amorphous InGaZnO4 of low density (5.24 g/cm³), O atom (bonded to 2 In and 1 Ga; 3.21 Å from the defect) at an O vacancy holding one H (charge -1; as H on metal; the missing O was bonded to 2 In and 1 Zn; nearest metals In at 1.6 Å, In at 1.8 Å, Zn at 2.2 Å, Zn at 2.6 Å and In at 3.4 Å)
functional: LAK on r2SCAN geometries
remark: such values missed their lab check; a learned potential made the glass; metals trap two of the electrons, and in HSE06 such forms are almost never as stable as charge +1
quadrupole coupling C_Q of ¹⁷O: 3.48 MHz

amorphous In-Ga-Zn-O (In:Ga:Zn = 5:1:6), O atom (bonded to 2 In, 1 Ga and 1 Zn; 2.22 Å from the defect) at interstitial H (charge -1; as a hydroxyl; nearest metals Zn at 2.4 Å, Zn at 2.5 Å, In at 2.6 Å, In at 2.6 Å and In at 3.1 Å)
functional: r²SCAN
remark: such values missed their lab check; a learned potential made the glass; it may ionize in a larger cell; metals trap two of the electrons, and in HSE06 such forms are almost never as stable as charge +1; includes a lasting rearrangement of the glass
quadrupole coupling C_Q of ¹⁷O: 2.81 MHz
field-gradient asymmetry η: 0.76

amorphous In-Ga-Zn-O (In:Ga:Zn = 5:1:3), O atom (bonded to 3 In and 1 Zn at 2.07 to 2.24 Å), quenched sample no. 3, free of defects
functional: r²SCAN
remark: such values missed their lab check; a learned potential made the glass
quadrupole coupling C_Q of ¹⁷O: -0.96 MHz
field-gradient asymmetry η: 0.72

amorphous In-Ga-Zn-O (In:Ga:Zn = 4:2:3), O atom (bonded to 1 In, 2 Ga and 1 Zn; 3.41 Å from the defect) at an O vacancy (charge +2; the missing O was bonded to 3 In; nearest metals In at 2.3 Å, In at 2.4 Å, In at 2.7 Å, Ga at 3.0 Å and Zn at 3.1 Å)
functional: HSE06 on r2SCAN geometries
remark: such values missed their lab check; a learned potential made the glass; includes a lasting rearrangement of the glass
quadrupole coupling C_Q of ¹⁷O: -1.51 MHz

amorphous In-Ga-Zn-O (In:Ga:Zn = 2:1:1), O atom (bonded to 2 In and 1 Ga at 1.81 to 2.17 Å), quenched sample no. 3, free of defects
functional: r2SCAN with semicore states
remark: such values missed their lab check; a learned potential made the glass
quadrupole coupling C_Q of ¹⁷O: 4.91 MHz

amorphous In-Ga-Zn-O (In:Ga:Zn = 1:1:4), O atom (bonded to 1 Ga and 3 Zn; 3.71 Å from the defect) at interstitial H (charge -1; as a hydroxyl; nearest metals Zn at 2.4 Å, Zn at 2.5 Å, Ga at 2.5 Å, Ga at 2.8 Å and In at 3.2 Å)
functional: HSE06 on r2SCAN geometries
remark: such values missed their lab check; a learned potential made the glass; it may ionize in a larger cell; metals trap two of the electrons, and in HSE06 such forms are almost never as stable as charge +1; includes a lasting rearrangement of the glass
quadrupole coupling C_Q of ¹⁷O: -2.73 MHz

amorphous Ga2O3, O atom (bonded to 3 Ga; 2.81 Å from the defect) at an O vacancy (charge 0; the missing O was bonded to 3 Ga; nearest metals Ga at 1.4 Å, Ga at 1.5 Å, Ga at 2.3 Å, Ga at 3.2 Å and Ga at 3.6 Å)
functional: r²SCAN
remark: such values missed their lab check; a learned potential made the glass
quadrupole coupling C_Q of ¹⁷O: 5.49 MHz
field-gradient asymmetry η: 0.27

amorphous GaZnO_x (Ga/Zn = 1/5), O atom (bonded to 1 Ga and 2 Zn; 2.99 Å from the defect) at an O vacancy holding two H (charge 0; as two H on metals; the missing O was bonded to 4 Zn; nearest metals Zn at 1.7 Å, Zn at 1.8 Å, Zn at 2.8 Å, Zn at 2.9 Å and Zn at 3.7 Å)
functional: r²SCAN
remark: such values missed their lab check; a learned potential made the glass
quadrupole coupling C_Q of ¹⁷O: 4.91 MHz
field-gradient asymmetry η: 0.20

amorphous In-Ga-Zn oxide (In:Ga:Zn = 1:3:2), O atom (bonded to 2 Ga and 2 Zn; 3.83 Å from the defect) at an O vacancy (charge +2; the missing O was bonded to 2 In, 1 Ga and 1 Zn; nearest metals In at 2.1 Å, Ga at 2.2 Å, Zn at 2.5 Å, Zn at 3.6 Å and In at 3.6 Å)
functional: r²SCAN
remark: such values missed their lab check; a learned potential made the glass
quadrupole coupling C_Q of ¹⁷O: -3.14 MHz
field-gradient asymmetry η: 0.48

amorphous In-Ga-Zn-O (In:Ga:Zn = 1:1:2), O atom (bonded to 2 In, 1 Ga and 1 Zn at 1.94 to 2.23 Å), quenched sample no. 3, free of defects
functional: r2SCAN with semicore states
remark: such values missed their lab check; a learned potential made the glass
quadrupole coupling C_Q of ¹⁷O: -3.66 MHz

amorphous InGaO_x (In/Ga = 1/1), O atom (neighbours Ga at 1.82 Å (which has 4 O), In at 2.10 Å (3 O), In at 2.13 Å (5 O); 2.24 Å from the defect) at an O vacancy holding one H (charge -1; as H on metal; the missing O was bonded to 2 In and 1 Ga; nearest metals Ga at 1.7 Å, In at 2.3 Å, In at 2.4 Å, Ga at 3.1 Å and In at 3.2 Å)
functional: HSE06 on r2SCAN geometries
remark: such values missed their lab check; a learned potential made the glass; metals trap two of the electrons, and in HSE06 such forms are almost never as stable as charge +1
quadrupole coupling C_Q of ¹⁷O: 4.89 MHz
field-gradient asymmetry η: 0.28

amorphous In-Ga-Zn-O (In:Ga:Zn = 3:1:1), O atom (neighbours Ga at 1.92 Å (which has 4 O), Zn at 1.99 Å (4 O), In at 2.15 Å (5 O), In at 2.48 Å (6 O); 2.55 Å from the defect) at an O vacancy (charge 0; the missing O was bonded to 2 In, 1 Ga and 1 Zn; nearest metals In at 1.4 Å, Ga at 1.7 Å, Zn at 2.5 Å, In at 2.5 Å and In at 3.7 Å)
functional: HSE06 on r2SCAN geometries
remark: such values missed their lab check; a learned potential made the glass
quadrupole coupling C_Q of ¹⁷O: 2.87 MHz
field-gradient asymmetry η: 0.75